Simulation summary

According to DFT-r2SCAN, Ga₂La₆Ge in #71 has a net magnetization of 0.05 μB per atom.